C₃H₅N₃O₈ (space group Cmc2₁, #36) (pressurized to 8 GPa) was studied in rVV10 (remark: doubtful), where its electron effective mass equals 6.68 m0.

SbCl₅ (antimony pentachloride) (space group P6₃/mmc, #194) was studied in r2SCAN+D4, where its electron effective mass equals 0.46 m0.

C3H5P3O8 (space group Cmc21) was studied in rVV10, where its electron effective mass equals 1.29 m0.

MnSrTeO₆ (space group P312, #149) was studied in LDA+U (remark: doubtful), where its electron effective mass equals 0.76 m0.

InB₃N₄ (space group Amm2, #38) (+1.5% equibiaxial strain in (010), other strain components zero) was studied in r2SCAN (remark: doubtful: two programs disagree under PBEsol), where its electron effective mass equals 0.36 m0.

Within r2SCAN, Mg₄BeS₅ (space group R3m, #160) is found to have an electron effective mass of 0.43 m0.

Within r2SCAN, Cd₃HgSe₂Te₂ (space group R3m, #160) (remark: doubtful: the gap is so narrow that the bands may be inverted) is found to have an electron effective mass of 0.04 m0.

Within LDA, Zn₃Mg₄O₇ (space group R3̄m, #166) is found to have an electron effective mass of 0.31 m0.

Within r2SCAN+rVV10, GeSb₄S₇ (space group P3̄m1, #164) (+1.5% equibiaxial strain in (0001), other strain components zero) is found to have an electron effective mass of 0.24 m0.

Within PBEsol, InCd₂LiSe₄ (space group I4̄2m, #121) (under biaxial strain of +1.5% in the (001) plane) is found to have an electron effective mass of 0.13 m0.

Within r2SCAN, PtPbO₄ (space group I4₁md, #109) (remark: doubtful) is found to have an electron effective mass of 0.34 m0.

Hg₃SbI₃ (space group Pm, #6) was studied in HSE06, where its electron effective mass equals 0.11 m0.

SnZrHf₂S₈ (space group P1, #1) (P1 ordering) was studied in rev-vdW-DF2 (remark: doubtful), where its electron effective mass equals 0.50 m0.

ScGeNO₂ (space group Imma, #74) was studied in PBEsol, where its electron effective mass equals 0.93 m0.

Hf₂SiGeO₈ (space group Pmma, #51) was studied in PBEsol, where its electron effective mass equals 0.42 m0.

PbCaSr (space group Pnma, #62) (+1.2% shear, axes [010] and [001]) was studied in r2SCAN, where its electron effective mass equals 0.26 m0.

Bi₂SrO₆ (space group P3̄1m, #162) (pressurized to 5 GPa) was studied in HSE06, where its electron effective mass equals 0.40 m0.

Within rev-vdW-DF2, Tl₂O (thallium(I) oxide) (space group R3̄m, #166) (remark: doubtful) is found to have an electron effective mass of 0.16 m0.

C4H4Cl2 (space group P-1) was studied in HSE06+D3, where its electron effective mass equals 1.31 m0.

Pb₄SrBaO₆ (space group Amm2, #38) (constrained to the BaSrSn₄O₆ lattice) was studied in TASK, where its electron effective mass equals 0.35 m0.

Within r2SCAN, MgCdZn2O4 (space group R3m) is found to have an electron effective mass of 0.20 m0.

LiK₂Rb₃As₂ (space group R3̄m, #166) was studied in PBEsol, where its electron effective mass equals 0.13 m0.

Pb₆SiSe₈ (space group F4̄3m, #216) was studied in SG4, where its electron effective mass equals 0.38 m0.

Within TASK, TlMgO₆I (space group P312, #149) is found to have an electron effective mass of 0.27 m0.